DFT results

Compound	Space group	System	Theory	Remark	Result
marcasite-type RuN2	-	-	r2SCAN	-	λ 0.60; percentage of the electron-phonon coupling constant λ from the three lowest branches 32 %; superconducting transition temperature 5.5 K; Tc (anisotropic) 5.4 K; superconducting transition temperature from the McMillan formula 6.4 K; superconducting transition temperature from the Allen–Dynes formula 6.6 K
ZrTi2Ni2Pd2As4	Pm	-	r2SCAN with spin–orbit coupling	The undoped crystal's own electrons and holes change the coefficient by 10 μV/K or more up to 10²⁰ per cm³ at 300 K, up to 10²¹ at 600 K and up to 10²¹ at 900 K, and the second set's often at heavier doping and lower temperature too. Those values, of which some even have their sign reversed, hang on the overlap, and on giving electrons and holes the same relaxation time. r2SCAN can close a real gap	intrinsic charge-carrier density (ni, 300 K) 2.5e+20 cm^-3; intrinsic charge-carrier density (ni, 600 K) 4.2e+20 cm^-3; intrinsic charge-carrier density (ni, 900 K) 6.7e+20 cm^-3
BiCuSnS4	Imma	-	r2SCAN with spin–orbit coupling	The undoped crystal's own electrons and holes change the coefficient by 10 μV/K or more up to 10²⁰ per cm³ at 300 K, up to 10²⁰ at 600 K and up to 10²¹ at 900 K, and the second set's often at heavier doping and lower temperature too. Those values, of which some even have their sign reversed, hang on the overlap, and on giving electrons and holes the same relaxation time. r2SCAN can close a real gap. HSE06 gives these bands a gap of 0.29 eV	Seebeck tensor component Scc at 300 K without doping 7 μV K⁻¹; Seebeck tensor component Scc at 600 K without doping -49 μV K⁻¹; Seebeck tensor component Scc at 900 K without doping -70 μV K⁻¹
Y2SnF8	C2/m	negative charge carriers (e⁻)	HSE06 with spin–orbit coupling	-	maximum PF/τ at 300 K 5.6 ×10¹⁰ W/(m K² s); maximum PF/τ at 600 K 18 ×10¹⁰ W/(m K² s); maximum PF/τ at 900 K 28 ×10¹⁰ W/(m K² s)